First-principles data

We ran DFT (r2SCAN) on NaSrLaZn3O6 in Pna21 and found that its K0 is 99 GPa.
When orthorhombic SiSF8 in #35 is calculated with HSE06+D3, the formation enthalpy is -2.49 eV/atom.
When rhombohedral Pd2Ni2Ag6LiNaO12 in #146 (temperature: 600, bands: hse06, carriers: electrons, doping: 19) is calculated with strained cells' levels (r2SCAN, without spin-orbit coupling), the conduction-band deformation potential is 3.1 eV.
We ran DFT (r2SCAN) on orthorhombic AgCa2O3 in #71 and found that its formation enthalpy is -2.13 eV/atom.
We ran a learned potential, on a structure that the potential relaxed and DFT didn't on orthorhombic TiZr2S3Br3 in #59 and found that its volume after relaxation with a machine-learning interatomic potential instead of DFT is 22.99 Å³ per atom, its formation energy from a machine-learning potential on its own relaxed structure without DFT relaxation is -1.638 eV/atom and its MLP-predicted formation energy with respect to competing phases for a structure relaxed by the MLP only, without DFT is 31 meV atom⁻¹.
We ran r2SCAN+U on orthorhombic VZn2O4 in #74 and found that its magnetic moment per atom is 0.00 Bohr magnetons per atom.
We ran DFT (r2SCAN) on orthorhombic AlScO3 in #62 and found that its elastic shear modulus is 86 GPa and its Young's modulus of elasticity is 220 GPa. Experimentally, AlScO3 (perovskite, Pnma) has a shear modulus of 140 GPa (isotropic aggregate value).
We ran DFT (r2SCAN) on monoclinic Ti2Bi2O7 in #4 (temperature: 300) and found that its lattice contribution to the c-axis thermal conductivity at room temperature from Boltzmann transport theory at the r2SCAN level is 1.11 W/mK.